HISS gives an O vacancy in amorphous In-Ga-Zn oxide (In:Ga:Zn = 3:2:1) (174-atom sample no. 3) (remark: a learned potential made the glass; not checked against measurements) a defect level +2/0 below E$_C$ (positive = below the CBM), with each charge state at its minimum-energy site of -0.06 eV.
HISS gives low-density amorphous InGaZnO$_4$ (5.24 g/cm³) with an O vacancy (structure 3, 168 atoms per cell) (remark: a learned potential made the glass; not checked against measurements; corrected for the glass's own relaxation) a defect level +2/0 below E$_C$ (positive = below the CBM), with each charge state at its minimum-energy site of 0.10 eV.